DFT results

With r2SCAN+rVV10, we obtain for MnVSe₄ in P2/m a mean Bader atomic volume of manganese of 10.1 Å^3, a mean Bader atomic volume of vanadium of 9.9 Å^3 and a mean Bader atomic volume of selenium of 26.1 Å^3. Calculations on La₂Au₅Ge₃ in Ibam with r²SCAN yield a mean Bader atomic volume of lanthanum of 22.4 Å^3, a mean Bader atomic volume of gold of 23.1 Å^3 and a mean Bader atomic volume of germanium of 17.5 Å^3. With r²SCAN, we obtain for La₂Ir₇Al₁₂ in P6̄ a mean Bader atomic volume of lanthanum of 20.9 Å^3, a mean Bader atomic volume of iridium of 32.5 Å^3 and a mean Bader atomic volume of aluminum of 6.5 Å^3. Calculations on MgNi₃Si₂ in P6/mmm with r²SCAN yield a mean Bader atomic volume of magnesium of 6.0 Å^3, a mean Bader atomic volume of nickel of 14.4 Å^3 and a mean Bader atomic volume of silicon of 13.7 Å^3. With r2SCAN+U, we obtain for Cs₂VOF₄·H₂O in C2/c a mean Bader atomic volume of cesium of 34.2 Å^3, a mean Bader atomic volume of vanadium of 7.1 Å^3, a mean Bader atomic volume of oxygen of 16.9 Å^3, a mean Bader atomic volume of hydrogen of 1.5 Å^3 and a mean Bader atomic volume of fluorine of 15.3 Å^3. Calculations on BaFeI₄ in I4₁22 with r2SCAN+U+rVV10 yield a mean Bader atomic volume of barium of 28.7 Å^3, a mean Bader atomic volume of iron of 15.8 Å^3 and a mean Bader atomic volume of iodine of 53.9 Å^3. Calculations on La₃Ir₂Zn₉ in Immm with r²SCAN yield a mean Bader atomic volume of lanthanum of 21.8 Å^3, a mean Bader atomic volume of iridium of 23.9 Å^3 and a mean Bader atomic volume of zinc of 16.7 Å^3. With r²SCAN, we obtain for V₂CoAl in I4/mmm a mean Bader atomic volume of vanadium of 12.4 Å^3, a mean Bader atomic volume of cobalt of 16.7 Å^3 and a mean Bader atomic volume of aluminum of 9.0 Å^3. Calculations on Y5As4S in Immm with r²SCAN yield a mean Bader atomic volume of yttrium of 15.5 Å^3, a mean Bader atomic volume of arsenic of 33.2 Å^3 and a mean Bader atomic volume of sulfur of 29.4 Å^3. With r²SCAN, we obtain for Sr3PtGa10O20 in C2/m a mean Bader atomic volume of strontium of 18.2 Å^3, a mean Bader atomic volume of platinum of 12.4 Å^3, a mean Bader atomic volume of gallium of 8.4 Å^3 and a mean Bader atomic volume of oxygen of 14.5 Å^3. With r²SCAN, we obtain for Ti₂WZn in P4/mmm a mean Bader atomic volume of titanium of 10.7 Å^3, a mean Bader atomic volume of tungsten of 23.3 Å^3 and a mean Bader atomic volume of zinc of 17.3 Å^3. Calculations on TaFeB in P6̄2m with r²SCAN yield a mean Bader atomic volume of tantalum of 12.1 Å^3, a mean Bader atomic volume of iron of 10.7 Å^3 and a mean Bader atomic volume of boron of 10.1 Å^3. With r2SCAN+rVV10, we obtain for Ni₂VTe₃ in P2₁/m a mean Bader atomic volume of nickel of 12.9 Å^3, a mean Bader atomic volume of vanadium of 10.8 Å^3 and a mean Bader atomic volume of tellurium of 31.7 Å^3. With r2SCAN+rVV10, we obtain for C₁₁H₈FN₃O in Pc a mean Bader atomic volume of carbon of 9.2 Å^3, a mean Bader atomic volume of hydrogen of 5.6 Å^3, a mean Bader atomic volume of oxygen of 17.8 Å^3, a mean Bader atomic volume of nitrogen of 15.2 Å^3 and a mean Bader atomic volume of fluorine of 15.2 Å^3. Calculations on Sr₂LaGa₁₁O₂₀ in Cm with r²SCAN yield a mean Bader atomic volume of strontium of 18.0 Å^3, a mean Bader atomic volume of lanthanum of 19.5 Å^3, a mean Bader atomic volume of gallium of 8.3 Å^3 and a mean Bader atomic volume of oxygen of 14.2 Å^3. Calculations on La2Pd3Zn4Al in P-4m2 with r²SCAN yield a mean Bader atomic volume of lanthanum of 22.3 Å^3, a mean Bader atomic volume of palladium of 22.8 Å^3, a mean Bader atomic volume of zinc of 16.8 Å^3 and a mean Bader atomic volume of aluminum of 13.8 Å^3.